Crystal & Symmetry & Case & Theory & Remark & Result \\
\hline
NiAuTe4 & P2/m & As substituting for Au, 1 in 4 & PBEsol+DMFT & - & largest lasting moment of a d shell in the paramagnet 0.108 μB; largest instantaneous moment of a d shell 1.020 μB \\
Nb3Rh & Pm-3n & Au substituting for Rh, 25% Au & PBEsol+DMFT & - & largest lasting moment of a d shell in the paramagnet 0.091 μB; largest instantaneous moment of a d shell 1.739 μB \\
CuCo & R-3m & - & PBEsol+DMFT & - & largest lasting moment of a d shell in the paramagnet 0.821 μB; largest instantaneous moment of a d shell 1.620 μB \\
Ni4InSb & Cmcm & - & PBEsol+DMFT & - & largest lasting moment of a d shell in the paramagnet 0.093 μB; largest instantaneous moment of a d shell 0.990 μB; mass enhancement of the quasiparticles 1.429 \\
GaNi$_2$P & - & (010) slab, about 8 Å thick (on the ordered crystal's own axes) & PBEsol+DMFT & - & largest lasting moment of a d shell in the paramagnet 0.056 μB; largest instantaneous moment of a d shell 1.001 μB; mass enhancement of the quasiparticles 1.155 \\
(001) Bi$_2$FeF$_8$ surface & C2/m & 8.8 Å film & PBEsol+DMFT & - & largest lasting moment of a d shell in the paramagnet 3.921 μB; largest instantaneous moment of a d shell 3.932 μB \\
NiCoHf$_2$Si$_2$ & R3m & - & PBEsol+DMFT & - & largest lasting moment of a d shell in the paramagnet 0.313 μB; largest instantaneous moment of a d shell 1.390 μB \\
MnCo2Sn & Fm-3m & - & PBEsol+DMFT & - & largest lasting moment of a d shell in the paramagnet 3.514 μB; largest instantaneous moment of a d shell 3.670 μB \\
CoLaGe$_2$Si & Fmm2 & - & PBEsol+DMFT & - & largest lasting moment of a d shell in the paramagnet 0.085 μB; largest instantaneous moment of a d shell 1.361 μB; mass enhancement of the quasiparticles 1.133 \\
(10-10) V$_3$Ag$_2$S$_6$Se surface & P-62m & 9.4 Å film & PBEsol+DMFT & - & largest lasting moment of a d shell in the paramagnet 0.949 μB; largest instantaneous moment of a d shell 1.972 μB; mass enhancement of the quasiparticles 1.707 \\
(010) VAgBaTe$_3$ surface & P2$_1$/m & 8.5 Å film & PBEsol+DMFT & - & largest lasting moment of a d shell in the paramagnet 2.964 μB; largest instantaneous moment of a d shell 3.158 μB \\
niobium tungsten titanium oxide Nb2WTiO8 & Cmmm, no. 65 & - & PBEsol+DMFT & - & largest lasting moment of a d shell in the paramagnet 0.132 μB; largest instantaneous moment of a d shell 1.418 μB; mass enhancement of the quasiparticles 1.083 \\
Fe3Ga & Cmcm & - & PBEsol+DMFT & - & largest lasting moment of a d shell in the paramagnet 1.538 μB; largest instantaneous moment of a d shell 2.221 μB; mass enhancement of the quasiparticles 4.017 \\
Al$_9$CoRuMo & R3 & Au substituting for Co, 1 in 4 & PBEsol+DMFT & - & largest lasting moment of a d shell in the paramagnet 0.807 μB; largest instantaneous moment of a d shell 1.729 μB \\
Ni3GeS4 & I-42m & Al substituting for Ni (site 1 of 2), 1 in 12 & PBEsol+DMFT & - & largest lasting moment of a d shell in the paramagnet 0.286 μB; largest instantaneous moment of a d shell 1.064 μB \\
D022 VAl3 & I4/mmm & Mn substituting for Al (site 1 of 2), 3.7% Mn & PBEsol+DMFT & - & largest lasting moment of a d shell in the paramagnet 3.306 μB; largest instantaneous moment of a d shell 3.489 μB \\
Ir$_3$Fe$_{13}$ & P4/mmm & neutral Ir monovacancy (site 2 of 3), 32-atom cell & PBEsol+DMFT & - & largest lasting moment of a d shell in the paramagnet 2.333 μB; largest instantaneous moment of a d shell 2.672 μB \\
Zr$_2$MnIn$_2$S$_6$ & C2/m & - & PBEsol+DMFT & not the ground state & largest lasting moment of a d shell in the paramagnet 4.718 μB; largest instantaneous moment of a d shell 4.749 μB \\
L12 PtNi3 & Pm-3m & Li substituting for Pt, 1 in 8 & PBEsol+DMFT & - & largest lasting moment of a d shell in the paramagnet 0.332 μB; largest instantaneous moment of a d shell 1.052 μB \\
PtCoIr$_2$Sr$_4$ & Pm & - & PBEsol+DMFT & - & largest lasting moment of a d shell in the paramagnet 1.081 μB; largest instantaneous moment of a d shell 1.627 μB; mass enhancement of the quasiparticles 2.225 \\
R-phase BFO & - & Si substituting for Fe, 1 in 6 & PBEsol+DMFT & - & largest lasting moment of a d shell in the paramagnet 4.753 μB; largest instantaneous moment of a d shell 4.776 μB \\
(001) Cr$_2$W surface & I4/mmm & 8.8 Å film & PBEsol+DMFT & - & largest lasting moment of a d shell in the paramagnet 2.213 μB; largest instantaneous moment of a d shell 2.932 μB \\
MnPdP & P-62m & neutral H interstitial, 27-atom cell & PBEsol+DMFT & - & largest lasting moment of a d shell in the paramagnet 2.127 μB; largest instantaneous moment of a d shell 2.679 μB \\
RhCuSe4 & P2/m & - & PBEsol+DMFT & - & largest lasting moment of a d shell in the paramagnet 0.008 μB; largest instantaneous moment of a d shell 1.198 μB \\
PdTiSi & Pnma & Mn substituting for Ti, 25% Mn & PBEsol+DMFT & - & largest lasting moment of a d shell in the paramagnet 3.353 μB; largest instantaneous moment of a d shell 3.547 μB \\
TaPd2 & Immm & (010) surface, 3.8 Å film & PBEsol+DMFT & - & largest lasting moment of a d shell in the paramagnet 0.026 μB; largest instantaneous moment of a d shell 0.781 μB; mass enhancement of the quasiparticles 1.024 \\
SnV$_2$TaS$_8$ & P2/m & Ga substituting for vanadium (site 2 of 2), 1 in 4 & PBEsol+DMFT & - & largest lasting moment of a d shell in the paramagnet 1.764 μB; largest instantaneous moment of a d shell 2.275 μB \\
RhIrLa$_2$P$_2$O$_2$ & P-4m2 & - & PBEsol+DMFT & - & largest lasting moment of a d shell in the paramagnet 0.163 μB; largest instantaneous moment of a d shell 1.196 μB \\
MnSn$_2$Te$_4$ & C2/m & - & PBEsol+DMFT & - & largest lasting moment of a d shell in the paramagnet 3.692 μB; largest instantaneous moment of a d shell 3.821 μB \\
NiPtFeMo & - & (100) slab, about 7 Å thick, with Ru for the outermost Fe & PBEsol+DMFT & - & largest lasting moment of a d shell in the paramagnet 1.359 μB; largest instantaneous moment of a d shell 2.176 μB; mass enhancement of the quasiparticles 1.793 \\
orthorhombic palladium diselenide & - & - & PBEsol+DMFT & - & largest lasting moment of a d shell in the paramagnet 0.093 μB; largest instantaneous moment of a d shell 0.893 μB \\
Co$_3$V & - & (0001) slab, about 14 Å thick, with Fe for the outermost Co & PBEsol+DMFT & - & largest lasting moment of a d shell in the paramagnet 1.298 μB; largest instantaneous moment of a d shell 2.161 μB; mass enhancement of the quasiparticles 2.141 \\